Simulation summary

Q: What does DFT-r2SCAN give for O in place of N in a stack of (010) monoclinic ZrO₂ between (001) TiN electrodes (in the electrode's outer plane at interface 1, at a site bonded to 5 Ti, 9.2×10¹³ per cm²) (remark: one site in one model)?
A: The length of the O atom's shortest bond, to Ti is 2.09 Å and the Bader charge of the O atom is -1.41 e.

Task: estimate the DFT-r2SCAN result for O replacing N in the TiN(111) / a-HfO₂ / TiN(111) stack with 5.2 O atoms per nm² in excess (1.1 Å inside the electrode from interface 1, at a site bonded to 6 Ti, 8.6×10¹³ per cm²) (remark: one site in one model).
Answer: length of the O atom's shortest bond, to Ti 2.08 Å and Bader charge of the O atom -1.49 e